Hf₂NbGeO₈ (#65) by PBEsol (remark: without LO-TO splitting) => highest-frequency Γ mode without LO–TO splitting 792 cm^-1
CoRuNiSi₆ (#156) by HSE12s => calculated band gap Eg 0.00 eV
Cu₂ZnSiS₃Te (#8), Cm order with 50% unlike pairs by PET-OMat-S (machine-learned potential) => V/N 20.3 Å3/atom
Fe₃Ni₅ (#123) by PBEsol => net spin moment 1.34 μB/atom
Ge₃SeTe₂ (#59), +1.2% uniaxial strain along [100] by r2SCAN => lattice parameter a 4.206 Å, length of lattice vector b 12.38 Å, lattice parameter c 6.000 Å, ρ 5.869 g/cm3, mean nearest-neighbour distance 2.752 Å, shortest center-to-vertex distance in the Te coordination polyhedron 2.866 Å
Tl₂Ag₂SeS (#119) by r2SCAN => hole conductivity effective mass (directional harmonic mean) 0.653 mₑ, ΔE vs. P4mm order -1.802 meV per atom
SnZnSe₂ (#156) by PET-OMAD-S+D3(BJ) (machine-learned potential) => G_Hill 15.06 GPa, Young's modulus (Voigt–Reuss–Hill average) 39.36 GPa, c11 71.77 GPa, c12 35.13 GPa, c13 16.93 GPa, c33 42.19 GPa
chalcopyrite CuBSe₂ (#122), at 6 GPa by AM05 => calculated band gap Eg 1.26 eV